Calculations on HfPd (P2_1/m, No. 11) with SOGGA yield a DOS within ~0.4 eV of EF of 0.717 states/eV per atom.

With r2SCAN meta-GGA, we obtain for Pd5Sn7 (I4mm, No. 107) (-4.5% axial strain in the [100] direction) a DOS within ~0.4 eV of EF of 0.344 states/eV per atom, a strain energy per atom of 13.36 meV atom⁻¹ and a tension-positive uniaxial stress of -4.551 GPa.